Formula; Symmetry; System; Method; Remark; Result
short-circuited TiN(111)/Hf0.5Zr0.5O2(001)/TiN(111) capacitor with a polar Pca2_1 film and Ti-terminated electrodes; -; thickness 8 cation planes, ordered alloy, NaCl-type TiN strained to the film, abrupt single-domain model, cubic fluorite as the polarization reference, top interface with 1/2 additional F per outermost cation, polarization down (away from the top); TASK on r²SCAN+rVV10 geometries; not checked against measurements; out-of-plane electric field in the film (negative if it opposes the polarization) -0.6 MV/cm
baddeleyite-type HfO2; -; complex of a N interstitial defect and Sn incorporated on the Hf sublattice (N_i–Sn_Hf), charge +3, C1 symmetry, local vibrational mode: the 2nd highest of 2; r²SCAN; "the structure may be metastable in r2SCAN; may lie within the host's longitudinal optical band"; "share of the mode's kinetic energy (on the defect's N) 0.55; share of the mode's kinetic energy (on an O 1.39 Å from the defect's N) 0.20; share of the mode's kinetic energy (on an O 1.43 Å from the defect's N, the higher in share of 2 such) 0.05; share of the mode's kinetic energy (on an O 1.43 Å from the defect's N, the lower in share of 2 such) 0.04"
surface reaction Si2H6* + Cl* → SiH3SiH2* + HCl* on the Si-terminated NbSi2(10-12) surface; -; -; rev-vdW-DF2; -; "Si-H distance in the transition state (breaking bond) 2.29 Å; H-Cl distance in the transition state (forming bond) 1.61 Å; magnitude of the transition state's imaginary frequency (rigid slab) 823 cm-1; net Bader charge on the adsorbate in the transition state -0.57 e; zero-point correction to the forward barrier -0.09 eV"
amorphous In-Ga-Zn oxide (In:Ga:Zn = 3:1:2); -; "O atom (bonded to 1 In, 1 Ga and 1 Zn; 3.66 Å from the defect) at interstitial H (charge -1; as H on metal; nearest metals Zn at 1.6 Å, In at 2.1 Å, Zn at 2.6 Å, Zn at 2.7 Å and Zn at 3.1 Å)"; r²SCAN; "not checked against measurements; a learned potential made the glass; usually not the lowest form at this charge; without the cell's charged background, about 0.2 eV higher per unit of positive charge; with the core hole its sign may differ"; "initial-state O 1s binding-energy shift (relative to its element's mean in the defect-free film) -0.48 eV; initial-state O 1s binding-energy shift (relative to the same atom without the defect) -0.06 eV"
α-cristobalite SiO2(101) with 4.9 single silanols per nm²; -; "Br atom (bonded to Al; accepting an H bond from O; one of 2 alike) of intact adsorbed AlBr3, coverage 0.61 per nm²"; r²SCAN on r²SCAN+rVV10 geometries; -; "Bader charge of Br (ground state) -0.76 e; Bader charge of Br (with the core hole, counting its charge) 0.04 e; adsorbate's gain of Bader electrons with the core hole (which overstates the charge transfer) 0.08; range of the initial-state Br 3d5/2 shifts over the like atoms (highest less lowest) 0.12 eV"
reaction Al(N(CH3)2)(iPr-amd)* → Al(N(CH3)2)* + iPr-amd* on Al/Co-terminated CoAl(110); -; iPr-amd: N,N'-diisopropylacetamidinate; optB88-vdW//rev-vdW-DF2; this method puts whole depositions too far uphill; reaction energy (each species adsorbed separately) 0.58 eV
gas-phase reaction TiI4 + H2O → TiI3(OH) + HI; -; -; r²SCAN-D4//PBE0-D3(BJ); not checked against measurements; reaction enthalpy at 298 K 3.9 kJ/mol
surface-fluorinated α-Al2O3(0001), 15.3 F nm⁻²; -; ligand transfer F* + NbCl5 → Cl* + NbFCl4, which hands Cl to a top Al atom (originally bonded to 3 O and 3 F), cell area 1.37 nm²; r²SCAN+rVV10; the saddle covers only part of the step; "Cl-Al distance at the transition state (a bond that the reaction forms) 2.20 Å; Nb-F distance at the transition state (a bond that the reaction forms) 2.70 Å; Nb-Cl distance at the transition state (a bond that the reaction breaks) 2.67 Å; F-Al distance at the transition state (a bond that the reaction breaks, shorter of two) 1.70 Å; F-Al distance at the transition state (a bond that the reaction breaks, longer of two) 2.35 Å; lower bound on the transition state's imaginary frequency 77 cm-1"
amorphous indium gallium zinc oxide with an atomic ratio of In:Ga:Zn = 2:1:2; -; In atom (bonded to 6 O at 2.16 to 2.29 Å), defect-free quenched configuration #3; LAK on r²SCAN geometries; "such values missed their lab check, which had only other elements; a learned potential made the glass"; quadrupole coupling C_Q of ¹¹⁵In 133 MHz
sinoite (Si2N2O); -; P incorporated on the Si sublattice (PSi), charge -2, spin 1/2, about C1 symmetry, nucleus: P with 1 O at 1.63 Å and 1 N at 1.76 Å, part of the defect and with the most spin; DD-PBE0 on HSE06 geometries; "this charge is never the stable one; the isotropic part lacks core polarization"; "isotropic ³¹P hyperfine coupling a 295 MHz; axial ³¹P hyperfine coupling b (A∥ = a + 2b) 305 MHz"
cubic Si; Fd-3m; under [221] uniaxial tensile stress; r²SCAN; -; "volume change (at 15% tensile strain) 9.3 %; volume change (at 17.5% tensile strain) 10.5 %; volume change (at 20% tensile strain) 11.7 %; volume change (at 22.5% tensile strain) 12.3 %; volume change (at 25% tensile strain) 13.4 %; volume change (at 27.5% tensile strain) 19.0 %"
hexagonal Ru; P63/mmc; interstitial F diffusion, ∥ [001] (fastest axis), P_HF = P_H2 = 1 bar, dilute behavior assumed, formation of compound phases excluded; RPBE + harmonic transition-state theory on rescaled r²SCAN geometries and vibrations; "not checked against measurements; reaching this path from the most stable site may cost more"; "log10 of the permeability in atoms/(m s) (100 °C) -73.6; log10 of the permeability in atoms/(m s) (400 °C) -33.1; log10 of the permeability in atoms/(m s) (800 °C) -14.2"